We ran r²SCAN on a tin dopant on an aluminum site in strontium gallium aluminum sulfide (SrGaAlS4) (space group No. 125) (1 of 4 replaced) and found that its substitution energy E_sub is 3.82 eV.
We ran HSE06 on Mn2VPO7 (space group Cm) and found that its lattice constant a is 6.730 Å, its cell length b is 8.647 Å and its lattice parameter c is 4.747 Å.
When a tungsten dopant on a titanium site in geikielite (TiMgO3) (space group No. 148) (1 of 8 replaced) is calculated with r2SCAN+rVV10 (remark: doubtful: differences from other cells or methods may come from unequal k-meshes, smearings or other settings), the largest local spin magnetic moment μ_spin is 0.742 μ_B.
When a gold dopant on a tin site in hexagonal SnMn3 (1 of 6 replaced) is calculated with PBEsol, the substitution energy E_sub is 0.68 eV.
We ran TASK on Sb4SeTe5 (space group No. 44) (remark: doubtful: the cells may differ in a second way, such as a distortion that only some of them made, so their differences needn't come from the stated change) and found that its electronic density of states near the Fermi level (within about 0.4 eV) is 0.524 states/eV per atom.
We ran r2SCAN+rVV10 on an indium dopant on a tin site (site 1 of 3) in tin telluride (Sn5Te6) (space group No. 12) (1 of 15 replaced) and found that its substitution energy E_sub is -0.35 eV.
When a zinc dopant on a thallium site in PdTl2Cl3Br (space group No. 38) (1 of 8 replaced) is calculated with HSE06 (remark: doubtful: it includes the strain energy of another functional's geometry), the substitution energy E_sub is 1.81 eV.
We ran PBEsol on a neutral O vacancy (next to 1 Hf and 2 Ti) in Hf2TiGeO8 (space group Pmmm) (36-atom cell, from the pure elements) and found that its formation energy E_f is 5.13 eV.